DFT (PBE) run on Cd2SeS [Pmn21], +0.5% biaxial strain in the (001) plane finished: volume = 28 Å³/atom
DFT (PBE) run on Ti2SnPb3O9 [Pmm2] finished: effective mass of electrons = 0.79 m_e
DFT (PBE) run on ZnCdMgTe3 [P3m1] finished: density = 4.851 g/cm³, average nearest-neighbor distance = 2.759 angstrom, lattice parameter a = 4.544 angstrom, c = 11.20 angstrom, mean bond length between the Te site and its 4 nearest neighbours = 2.790 angstrom
PET-MAD-S 1.6 (machine-learned potential) run on CsW2N6 [Fd-3m], at 2.5 GPa finished: volume = 17 Å³/atom
PET-OMat-S+D3(BJ) (machine-learned potential) run on Zr2SrBaO6 [P4/mmm] finished: volume = 15 Å³/atom
SCAN run on Ge15Si [P3m1], +2.4% biaxial strain in the (0001) plane (remark: doubtful) finished: ΔE vs. the undeformed cell = 14.12 meV atom⁻¹
DFT (PBEsol) run on Nb4VSe8 [P63/mmc], at 8 GPa finished: DOS near EF (about ±0.4 eV) = 0.376 states/eV per atom, spin polarization ratio near the Fermi energy = 38.60 %, maximum atom-resolved spin moment = 1.308 Bohr magnetons
DFT (PBE) run on BiTlCs2Cl6 [Fm-3m] finished: computed band gap Eg = 2.2 eV
PET-OMat-S (machine-learned potential) run on Pb3Cd3S2Se4 [P4mm], -0.8% biaxial strain in the (110) plane finished: ΔE vs. the undeformed cell = 1.370 meV atom⁻¹, mean in-plane stress σ∥ (positive = tensile) = -1.043 GPa
PBE+D3(BJ) run on InSbSeTe2 [R3m], -1.5% biaxial strain in the (0001) plane finished: lattice parameter a = 4.124 angstrom, c = 29.24 angstrom, density = 6.603 g/cm³, average nearest-neighbor distance = 2.917 angstrom, shortest center-to-vertex distance in the In coordination polyhedron = 2.867 angstrom, distance from indium to the furthest atom in its first coordination sphere = 2.927 angstrom
DFT (PBE) run on TiVO4 [I-4m2], +3.6% biaxial strain in the (001) plane finished: relative change in the (001) interplanar spacing = -4.634 %
PET-OMat-S (machine-learned potential) run on cubic AgK2SbCl6 finished: volume = 31 Å³/atom